Task: estimate the PET-OMat-S (machine-learned potential) result for a (11-20)-oriented surface of trigonal intermetallic PdNiAl$_{3}$ in P3m1, no. 156 (8.1 Å thick film).
Answer: surface energy 1.42 J/m2

Q: What does r²SCAN+D3(BJ) give for a sheet of orthorhombic GaTeCl in Pnnm, no. 58 (1 monolayer)?
A: The electron affinity is 4.11 eV.

Task: estimate the PET-OMat-S (machine-learned potential) result for a neutral Nb-on-Ti antisite (site 1 of 2) in Ti2NbMoN4 in P3m1 (32-atom cell, from the pure elements).
Answer: formation energy 0.77 eV

Task: estimate the LDA result for a sheet of monoclinic CdNiCl$_{4}$ (cadmium nickel chloride) in C2/m, no. 12 (1 monolayer).
Answer: cleavage energy 0.24 J/m2

Q: What does r²SCAN+D3(BJ) give for rhombohedral ScAsSe$_{2}$Te in R3m, no. 160?
A: The lattice constant a is 3.885 Å, the lattice constant c is 28.45 Å, the density is 5.433 g/cm³, the mean distance to the nearest neighbour is 2.722 Å and the mean distance from As to its 6 nearest neighbours is 2.766 Å.

Task: estimate the HSE06@PBE result for a neutral P-on-Al antisite in AlP in Imm2 (under +0.8% of biaxial strain in the (110) plane, 32-atom cell).
Answer: calculated widest gap near the Fermi level 1.192 eV and calculated gap between filled and empty levels 0.519 eV
As measured, undoped AlP (cubic, F-43m) has a band gap of 2.42 eV.

Task: estimate the PBE0@PBE result for monoclinic ordered In$_{0.25}$Ga$_{0.25}$Al$_{0.5}$N in Cm, no. 8.
Answer: calculated band gap 3.72 eV

Q: What does TPSS give for Hf incorporated on the Nb sublattice in hexagonal NbB$_{2}$ (1-in-8 doping, with +1.2% equibiaxial strain parallel to (0001))?
A: The density of states within about 0.4 eV of the Fermi level is 0.309 states/eV per atom.